DFT results

* B4-type AlN with 16.7% of its cation sites occupied by B, columnar dopant ordering along the c axis, no applied stress or strain, modeled with an Al₄₀B₈N₄₈ cell: DFT (LDA) basal-plane static dielectric constant at fixed strain 8.57, static dielectric constant along c at fixed strain 10.00
* (Mg, Si)-codoped w-AlN with Mg on 8.33% and Si on 8.33% of cation sites, (0001) epitaxial film, -3% biaxial strain, alloy modeled by one Al₄₀Mg₄Si₄N₄₈ SQS: DFT-r2SCAN (remark: not checked against measurements) basal-plane static dielectric constant at fixed strain 7.52, static dielectric constant along c at fixed strain 8.87
* (Zn, Hf)-codoped w-GaN with Zn on 8.33% and Hf on 8.33% of cation sites, (0001) epitaxial film, -2% biaxial strain, alloy modeled by one Ga₄₀Zn₄Hf₄N₄₈ SQS: r2SCAN+rVV10 (remark: not checked against measurements) basal-plane static dielectric constant at fixed strain 9.68, static dielectric constant along c at fixed strain 11.60
* Er-doped wurtzite AlN with Er on 8.33% of cation sites, zero pressure, one Al₄₄Er₄N₄₈ SQS: DFT-HSE06 basal-plane static dielectric constant at fixed strain 8.26, static dielectric constant along c at fixed strain 10.09
* Gd-doped wurtzite Al₀.₇₅Sc₀.₂₅N with Gd on 4.17% of cation sites, zero pressure, one Al₃₄Sc₁₂Gd₂N₄₈ SQS: DFT-PBEsol basal-plane static dielectric constant at fixed strain 10.01, static dielectric constant along c at fixed strain 13.35